DFT results

## cubic SnNi4SiO8 (space group No. 216), at 2 GPa
PBEsol results
net spin moment: 0.6 μB per atom

## tetragonal VRb2F4 (space group No. 139), -1% biaxial strain in the (001) plane
LC-ωPBE results
net spin moment: 0.0 μB per atom

## cubic Zn2FeMn (space group No. 225)
r2SCAN results
net spin moment: 1.6 μB per atom

## L12 Fe3Ge, +0.8% biaxial strain in the (001) plane
LDA results
net spin moment: 1.6 μB per atom
experiment: unstrained Fe3Ge (cubic, Pm-3m): saturation moment per atom = 1.65 μB

## tetragonal Ti2Ni2BaO7 (space group No. 139)
MS0 results
remark: not the ground state
net spin moment: 0.3 μB per atom

## tetragonal GdTeF (space group No. 129)
HSE06 results
net spin moment: 2.3 μB per atom

## ZrFe4Au (space group F-43m), -0.5% biaxial strain in the (001) plane
PBEsol results
net spin moment: 1.2 μB per atom

## zinc-blende manganese telluride
WC results
remark: not the ground state
net spin moment: 2.5 μB per atom